DFT results

## Ta5N6 in P63/mcm, Cu on Ta's site, the lowest of the inequivalent sites
r2SCAN results
net Bader charge of copper: 0.79 e
Cu magnetic moment: 0.0 μ_B
trace of the relaxation volume tensor: -0.7 Å^3
minimum Cu-N distance: 2.18 Å
minimum Cu-Ta distance: 2.79 Å

## an isolated pair of neutral He and Si atoms, lowest electronic state found, spin-unrestricted
scalar-relativistic r2SCAN results
S² expectation value at an internuclear distance of 0.05 Å: 2.01
S² expectation value at an internuclear distance of 0.07 Å: 2.01
S² expectation value at an internuclear distance of 0.1 Å: 2.01
S² expectation value at an internuclear distance of 0.125 Å: 2.01
S² expectation value at an internuclear distance of 0.15 Å: 2.01
S² expectation value at an internuclear distance of 0.2 Å: 2.01

## amorphous SiO2 with 4.1 OH per 100 Å² of surface, HfI4 adsorbed on a full inhibitor layer of bis(dimethylamino)dimethylsilane (bound by SiMe2(NMe2)2 + H* → SiC4H12N* + C2H7N; 2.1 per nm²), less one molecule per cell,, supercell area of 1.45 nm²
ωB97M-V//r2SCAN+rVV10 results
remark: not checked against measurements; one patch of a glass that a learned potential made; the reference layer relaxed to a lower form; the slab has a lower form
E_ads of the molecule (negative = bound): -1.21 eV

## amorphous indium gallium zinc oxide with an atomic ratio of In:Ga:Zn = 1:4:1, O atom (bonded to 2 Ga and 1 Zn at 1.85 to 1.94 Å), no defects, quench #2
HSE06 on r2SCAN geometries results
remark: such values missed their lab check; a learned potential made the glass
¹⁷O quadrupolar coupling constant C_Q: 4.40 MHz

## CH2CH2OH(a) → CH2CHOH(a) + H(a) on the Ru(0001) facet
r2SCAN+rVV10//rev-vdW-DF2 results
remark: not checked against measurements
reaction energy for separately adsorbed reactants and products: -0.45 eV

## a-Al2O3 functionalized with OH at 7.2 groups/nm², surface O atom (bonded to H and 2 Al; donating an H bond to O; 2.5 Å below the adsorbate-free surface's top heavy atom) beside reacted SiHCl3 (split into Cl2H2OSi (with OH from the slab, with no bond to the surface) and Cl (on Al)), adsorbate coverage of 0.90 per nm²
HSE06 ΔSCF on r2SCAN+rVV10 geometries results
remark: its lab check passed, but had no case like this; one small patch, and a learned potential made the glass; the surface is metastable, as it has a lower form; other products may be lower
binding energy E_b of the oxygen 1s level with respect to the vacuum level of the surface without adsorbates (calibrated to one measured line): 537.78 eV
XPS chemical shift of O 1s from the substrate component: 1.79 eV

## (Be, Si)-codoped w-AlN with Be on 4.17% and Si on 4.17% of cation sites, fully relaxed, single Al44Be2Si2N48 SQS, single domain
PBEsol results
remark: the same calculation in r2SCAN+rVV10 missed its lab check
piezoelectric tensor component d33: 5.8 pm/V
piezoelectric tensor component d31: -2.4 pm/V
piezoelectric tensor component d15: -2.8 pm/V
thin-film piezoelectric coefficient d33,f along c, substrate-clamped: 4.35 pm/V

## wurtzite GaN in P63mc, Ni on Ga's site, charge -1, spin 1, about C1 symmetry, nucleus: Ni with 4 N at 2.01 to 2.03 Å, part of the defect and with the most spin
PBEsol on HSE06 geometries results
spin-up minus spin-down electron count in the atom's Voronoi cell: 1.461 electrons